orthorhombic Pd₇Se₄ (100)/rhombohedral Bi (011̄2) interface
functional: r2SCAN+rVV10
ideal work of separation: 1.37 J m⁻²
minimum distance across the interface d_min: 2.67 Å
work function difference (Pd₇Se₄ minus Bi): 0.775 eV

rock-salt ThGe (100)/L12-ordered CuAu₃ (100) interface
functional: r2SCAN+rVV10
ideal work of separation: 2.65 J m⁻²
minimum distance across the interface d_min: 2.52 Å
work function difference (ThGe minus CuAu₃): -0.999 eV

orthorhombic perovskite NdScO₃ (100)/cubic La₂O₃ (110) interface
functional: r2SCAN+rVV10
ideal work of separation: 1.74 J m⁻²
minimum distance across the interface d_min: 2.10 Å
interface dipole potential: 1.65 eV

P-4m2 InGaP2(100) [zincblende (110)] on I4/mmm Bi2O2Se(103)
functional: r2SCAN+rVV10
ideal work of separation: 0.685 J m⁻²
minimum distance across the interface d_min: 1.65 Å
interface dipole potential: 0.819 eV